First-principles data

With transition-state theory on rev-vdW-DF2//r2SCAN+rVV10, we obtain for the reaction RuCp2 → C10H9Ru* + H* (by C-H scission, on the surface's metal atoms; RuCp2 = bis(cyclopentadienyl)ruthenium) at a full inhibitor layer of bis(dimethylamino)dimethylsilane (bound by SiMe2(NMe2)2 → SiC4H12N* + C2H6N*; 1.1 per nm²), less one molecule per cell, on pristine TiN(100) (A = 1.78 nm², P = 10 Pa) (remark: not checked against measurements; an unconfirmed saddle; assumes that the H is carried off; other bonds change too; with estimated vibrations) a lg(r_net / s⁻¹) per site, competing pathways excluded, T = 150 °C of -2.4, a lg(r_net / s⁻¹) per site, competing pathways excluded, T = 250 °C of -1.9 and a lg(r_net / s⁻¹) per site, competing pathways excluded, T = 350 °C of -1.5. Calculations on CO adsorption on diamond(100)-(2 × 1) with both dimer atoms each bearing one H (0.99 intact molecules per nm²) with HSE06-D3//r2SCAN+rVV10 (remark: not checked against measurements) yield an adsorption energy, negative when adsorption is favourable of -0.12 eV. With r2SCAN, we obtain for Cd_Al in Al (Fm-3m) (remark: the same calculation in PBEsol missed its lab check) an Ω_rel of 7.0 Å3, a biaxial strain coefficient of the formation energy, (111) plane, tensile strain positive of -48 meV/% and a slope of defect formation energy vs. axial tensile strain, uniaxial stress in the [100] direction of -14 meV/%. With r2SCAN+rVV10, we obtain for MoF6 on unpassivated, bare Ru(0001) (coverage 0.99 per nm², reacted: split into MoF5 (on Ru) and F (on Ru), 1 Mo-F bond opened) (remark: this method missed its lab check; other products may be lower) an E_ads for reactive adsorption from the gas phase (negative if exothermic) of -2.74 eV.